NaAlH4 (I-4m2); MACE-MPA-0 (machine-learned potential); elastic constant C44 3.62 GPa; Poisson's ratio (Hill average) 0.362; longitudinal speed of sound in a polycrystal 5.459 km/s; transverse speed of sound in a polycrystal 2.540 km/s; elastic Debye temperature 374.3 K
hexagonal ZrNbN₂ (P-6m2), ε_biax = +1% in the (0001) plane; MACE-MPA-0 (machine-learned potential); volume 12 Å³ per atom
orthorhombic Pb₄C₃Ge (Amm2); PET-OMAD-S (machine-learned potential); energy of formation 1.3 eV per atom
CSi7 (R3m); DFT (PBE); density of states within about 0.2 eV of the Fermi level 0.070 states/eV per atom